First-principles data

orthorhombic Pb2SnSe3 (space group Fmmm) by LDA (remark: doubtful: it includes the strain energy of another functional's geometry) -> E − E(P2/m ordering) -1.447 meV atom⁻¹